First-principles data

transition-state theory on HSE06-D3(BJ)//r2SCAN+rVV10 run on a-Al₂O₃ with a surface OH coverage of 7.2 per nm², bis(cyclopentadienyl)dihydridomolybdenum adsorbed on a full inhibitor layer of bis(dimethylamino)dimethylsilane (bound by SiMe2(NMe2)2 + H* → SiC4H12N* + C2H7N; 1.8 per nm²), 1.11 nm² periodic slab model (remark: not checked against measurements; one patch of a glass that a learned potential made; the slab has a lower form; with estimated vibrations) finished: activation energy for molecular desorption from the Arrhenius equation at 250 °C = 0.53 eV, log10(k_des/s⁻¹) for molecular desorption at 150 °C = 10.7, log10(k_des/s⁻¹) for molecular desorption at 250 °C = 12.0, log10(k_des/s⁻¹) for molecular desorption at 350 °C = 12.8
transition-state theory on r2SCAN+rVV10 run on a-SiO₂ with a surface OH coverage of 4.1 per nm², reaction O-H* + Ru(acac)3 → O-Ru(acac)2* + Hacac (Ru(acac)3 = tris(acetylacetonato)ruthenium) at a full inhibitor layer of acetic acid (bound by AcOH + OH* → C2H3O2* + H2O; 3.4 per nm²), 1.45 nm² slab cell, gas phase at 10 Pa (remark: not checked against measurements; an unconfirmed saddle; one patch of a glass that a learned potential made; the slab has a lower form; with estimated vibrations) finished: log10 of the reverse rate constant in s⁻¹ at 250 °C = 8.4, log10 of the reactive sticking coefficient at 250 °C = -20.5
ωB97M-V//r2SCAN+rVV10 run on RuO₄ on clean InP(110), molecularly adsorbed at 0.68 per nm² (remark: the same calculation in r2SCAN+rVV10 missed its lab check; partly dissociated, with a bond stretched by over 18%; at best metastable, as a reacted form is lower in r2SCAN+rVV10) finished: adsorption energy, negative when adsorption is favourable = -4.40 eV
PBE0-D3(BJ)//ωB97X-D3(BJ) run on reactant complex of the gas-phase oxidative addition Ir(C2H4)(acac) + HCl → IrH(C2H4)(acac)Cl, singlet; acac: acetylacetonate (remark: not checked against measurements) finished: H − H(separated reactants) at 298 K = -94.3 kJ/mol
LDA run on anatase phase of TiO₂, (112) epilayer, biaxial strain +2%, SG C2/c, parent anatase axes, a ≤ b, single domain, T = 0 K, const. strain (remark: the same calculation in r2SCAN+rVV10 missed its lab check) finished: orientationally averaged static dielectric constant = 48.1, out-of-plane ε(0) = 43.8, zero-frequency relative permittivity along a = 57.6, static relative permittivity along the b axis = 57.6, ε_c(0) = 29.1
PBE0-D3(BJ)//ωB97X-D3(BJ) run on gas-phase dissociative ionization e⁻ + Fe(CO)3(SMe2) → Fe(CO)2(SMe2) + CO⁺ + 2 e⁻ (remark: not checked against measurements; a ground state's spin is unsure) finished: 0 K thermochemical limit for the reaction = 15.54 eV
r2SCAN+rVV10 run on S-covered Ni(111) at a coverage of 6.4 S atoms/nm², starting from the clean surface, removal of one surface atom as Ni(g), in-plane supercell area: 0.62 nm2 (remark: not checked against measurements; an upper bound; its electronic state is in doubt) finished: energy of removal at the most favourable site found, using surface ligands where any are needed = 5.66 eV
r²SCAN run on am-InGaZnO₄, 13 O atoms (those within 4 Å of the defect) at an O vacancy (charge 0; the missing O was bonded to 2 In and 1 Ga; nearest metals Ga at 1.7 Å, In at 1.9 Å, In at 2.7 Å, In at 3.5 Å and In at 3.6 Å) (remark: not checked against measurements; a learned potential made the glass) finished: site-averaged initial-state O 1s CLBE shift relative to the same sites without the defect = -0.02 eV
r²SCAN run on Ir substituting for Al at the Σ3 (112)[1-10] symmetric tilt grain boundary in CsCl-type IrAl, substituting on the most compressed Al site, one antisite atom per 0.88 nm² (remark: not checked against measurements) finished: energy change on moving the solute from a substitutional site in bulk IrAl to the segregation site = -0.35 eV
ωB97M-V//ωB97X-D3(BJ) run on the gas-phase dissociative ionization e⁻ + GeH3(NHMe) → GeH2(NHMe)⁺ + H + 2 e⁻ (remark: not checked against measurements) finished: 0 K thermochemical limit for the reaction = 9.96 eV
PBE0-D3(BJ)//ωB97X-D3(BJ) run on unimolecular gas-phase decomposition of Mo(C₄H₆)(CO)₃ to Mo(C₄H₆)(CO)₂ + CO, ligand: butadiene (remark: not checked against measurements) finished: energy required to break the bond at T = 0 K = 1.99 eV
DD-PBE0 on r2SCAN geometries run on Tl atom inserted into amorphous SiO₂, midgap Fermi level (remark: not checked against measurements; a learned potential made the glass) finished: energetically favoured charge state = 1 e
r²SCAN run on amorphous indium gallium zinc oxide with an atomic ratio of In:Ga:Zn = 2:1:3, In atom (bonded to 6 O; 3.85 Å from the defect) at interstitial H (charge -1; as a hydroxyl; nearest metals Zn at 2.4 Å, Ga at 2.5 Å, In at 2.7 Å, In at 2.7 Å and In at 2.7 Å) (remark: not checked against measurements; a learned potential made the glass; metals trap two of the electrons, and in HSE06 such forms are almost never as stable as charge +1; includes a lasting rearrangement of the glass; without the cell's charged background, about 0.2 eV higher per unit of positive charge; with the core hole its sign may differ) finished: initial-state indium 1s core-electron binding energy minus its mean value in the film without defects = 0.25 eV, initial-state indium 1s core-electron binding energy minus that of the same atom without the defect = 0.19 eV
LDA run on perovskite compound SrTiO₃, P1 film in (001) orientation, epitaxial strain η = 0%, pseudocubic axes chosen so that a ≤ b, one domain, lattice vectors held fixed, T = 0 K (remark: the same calculation in r2SCAN+rVV10 missed its lab check; a very soft mode makes the permittivity uncertain normal to the film; functionals disagree on how polar it is; the cell is polar, so this may be a frozen ferroelectric's response; its symmetry isn't settled; omits the quantum motion that keeps real SrTiO3 non-polar) finished: smallest principal value of the zero-frequency dielectric tensor = 417, second-largest principal static dielectric constant = 1430, ε_static (largest eigenvalue) = 3680
ωB97M-V//ωB97X-D3(BJ) run on gas-phase ion-pair formation e⁻ + RuCpCl(CO) → RuCp(CO)⁺ + Cl⁻ + e⁻ (remark: not checked against measurements) finished: 0 K thermochemical limit for the reaction = 6.85 eV
r2SCAN-D4//PBE0-D3(BJ) run on gas-phase reaction Sc(iPr-amd)3 + H2O → Sc(OH)(iPr-amd)2 + HiPr-amd, iPr-amd: N,N'-diisopropylacetamidinato (remark: not checked against measurements) finished: enthalpy change of the reaction at 298 K = 19.8 kJ/mol
r2SCAN+rVV10 run on rocksalt-structured Al₀.₇₅Sc₀.₂₅N with substitutional Lu at a cation fraction of 12.5%, σ = 0, single SQS configuration, Al₃₀Sc₁₂Lu₆N₄₈ (remark: the same calculation in HSE06 missed its lab check) finished: calculated band gap (counting any defect levels) = 1.2 eV
PBEsol on HSE06 geometries run on SiO₂/Si(110) system with nitrogen incorporation, Si dangling bond (backed by three Si, a centre of the Pb family) (charge +1; 1.1 Å into the Si from the interface; nearest its centre are Si at 0.0 Å, Si at 2.3 Å and Si at 2.3 Å) in a stack (remark: atoms' shifts narrowly missed their lab check; one small model of the interface) finished: change in Si 2p binding energy on introducing the defect (initial-state model, single atom, higher in value of 2 kinds of site 4.1 Å from the defect centre) = 0.40 eV, defect-induced initial-state ΔE_B(O 1s) for one atom at a distance of 4.1 Å from the defect center = 0.27 eV
r2SCAN with semicore states run on amorphous In-Ga-Zn oxide (In:Ga:Zn = 1:3:2), Zn atom (bonded to 4 O at 1.88 to 2.05 Å), defect-free, quenched sample 4 (remark: such values missed their lab check; a learned potential made the glass) finished: ⁶⁷Zn C_Q = -20.9 MHz
ωB97M-V//ωB97X-D3(BJ) run on the gas-phase dissociative ionization e⁻ + FeI2(CO)2 → FeI(CO)2 + I⁺ + 2 e⁻ (remark: not checked against measurements; includes a large, rough spin-orbit shift; a ground state's spin is unsure) finished: 0 K thermochemical limit for the reaction = 12.35 eV
harmonic transition-state theory on RPBE//rev-vdW-DF2 run on reaction N2H4* → 2 NH2* on Ru(0001) precovered with 0.6 cymene per nm², 1.59 nm² cell, cymene: p-cymene (remark: any barrier to entering the layer is left out) finished: common logarithm of the reaction probability per surface collision from the gas phase at 300 °C, layer blocking not included = -2.3
r2SCAN ΔSCF on r2SCAN+rVV10 geometries run on hydroxylated monoclinic ZrO2(-111), with 2.3 terminal OH, 2.3 bridging OH and 2.3 H2O per nm², surface O atom (bonded to 4 Zr; 3.2 Å below the surface's top heavy atom; one of 6 alike) (remark: its lab check passed, but had no case like this) finished: O 1s core-electron binding energy (CEBE) relative to vacuum after calibration to a single measured line = 534.93 eV, O 1s CLS relative to the substrate component = 0.43 eV, initial-state O 1s chemical shift referenced to the substrate signal = 0.23 eV, screening component of the substrate-referenced oxygen 1s binding-energy shift = 0.20 eV
HSE06 ΔSCF on r2SCAN geometries run on am-Ga₂O₃, Ga atom (with a share of the trapped electrons; neighbours O at 1.87, 1.91 and 1.95 Å; nearest metal Ga at 2.52 Å; 1.26 Å from the defect) at an O vacancy (charge 0; the missing O was bonded to 3 Ga; nearest metals Ga at 1.3 Å, Ga at 1.7 Å, Ga at 2.4 Å, Ga at 3.3 Å and Ga at 3.7 Å) (remark: not checked against measurements; a learned potential made the glass) finished: Ga 2p XPS binding energy shift vs. the mean over Ga atoms in the defect-free film = -0.28 eV
transition-state theory on rev-vdW-DF2//r2SCAN+rVV10 run on pristine Cu(111), reaction [C5H9O2]* + Hf(NMe2)4 → NMe2* + [C5H9O2]Hf(NMe2)3* (Hf(NMe2)4 = tetrakis(dimethylamido)hafnium) at a full inhibitor layer of pivalic acid (bound by tBuCOOH → C5H9O2* + ½ H2; 3.4 per nm²), 1.48 nm² slab cell, gas phase at 10 Pa (remark: not checked against measurements; from a constrained structure, not a true saddle; with estimated vibrations) finished: log10 of the net rate per site in s⁻¹ at 150 °C, for this reaction in the absence of competing ones = -29.3, log10 of the net rate per site in s⁻¹ at 250 °C, for this reaction in the absence of competing ones = -24.8, log10 of the net rate per site in s⁻¹ at 350 °C, for this reaction in the absence of competing ones = -21.6